First-principles data

Compound  Space group  System  Theory  Remark  Computed band gap [eV]
Rb$_{2}$KP  Cmcm  -  HSE06  -  0.61
In3Au6Bi2Sb  Cm  -  PBEsol  -  0.00
Sn3Se2S4  P-1  -  SCAN  -  1.33
Sc2Al3Ge2  -  (100) film, about 10 Å thick (on the ordered crystal's own axes), with In for the outermost Al  LDA  -  0.00
pyrite-type GeN$_{2}$  Pa$\bar{3}$, No. 205  -  HSE06  -  3.88
Ti3MoPt  Cmcm  (010) surface, 7.9 Å film  HSE06  -  0.00
GaIn$_{3}$ScN$_{5}$(11$\bar{2}$0) surface  R3m, No. 160  thickness t = 3.4 Å  HISS  -  2.61
TiGeN$_{2}$O(0 1 0) surface  Cc, No. 9  thickness t = 9.0 Å  HSE06  -  3.13
MnCo3Al4  P4/mmm  (110) surface, 4.0 Å film  HSE06  -  0.00
Rb2VCl4Br2  I4/mmm  -  mBEEF  -  0.00
U2N2Te  I4/mmm  (101) surface, 7.3 Å film  HSE06  doubtful  1.34
In4P3As  R3m  (11-20) surface, 10.5 Å film  HSE12  -  1.85